Calculated properties

crystal, case, functional, remark, calculated band gap E_g of the slab prior to recoil [eV]
"fluorinated monoclinic HfO2(-111), with 18.3 F per nm²", "recoil ejection of F from the surface, kick 50° from the outward normal at a random open azimuth to the F atom, which has 1 F-Hf bond to the surface and is outermost, 1.31 nm² cell at 0 K", DFT-r2SCAN, on a coarse k-mesh that may miss the band edges, 5.45